Calculated properties

According to hybrid DFT (HSE06), tetragonal CdIn2GeSb4 (I-42m) has a volume of 33.2 Å³ per atom.